gas-phase dissociative ionization e⁻ + WCl5(NEt2) → WCl5⁺ + NEt2 + 2 e⁻ / ωB97M-V//ωB97X-D3(BJ) (remark: not checked against measurements) / thermodynamic threshold energy at 0 K: 10.74 eV
gas-phase dissociative ionization e⁻ + ZrCl3(dmae) → ZrCl2(dmae) + Cl⁺ + 2 e⁻, dmae: 2-dimethylaminoethoxo / B2GP-PLYP-D3(BJ)//ωB97X-D3(BJ) (remark: not checked against measurements) / thermodynamic threshold energy at 0 K: 17.91 eV
EI fragmentation channel e⁻ + Nb(t-C4H9)F4 → NbF4⁺ + t-C4H9 + 2 e⁻ in the gas phase / B2GP-PLYP-D3(BJ)//ωB97X-D3(BJ) (remark: not checked against measurements) / thermodynamic threshold energy at 0 K: 10.28 eV
gas-phase dissociative ionization e⁻ + Zr(OMe)4(SMe2) → Zr(OMe)4⁺ + Me2S + 2 e⁻ / PBE0-D3(BJ)//ωB97X-D3(BJ) (remark: not checked against measurements) / thermodynamic threshold energy at 0 K: 9.21 eV